Calculated properties

orthorhombic RhSBr (Pmmn) by PET-OMat-S (machine-learned potential) (remark: doubtful: it includes the strain energy of another functional's geometry) => formation energy -0.52 eV per atom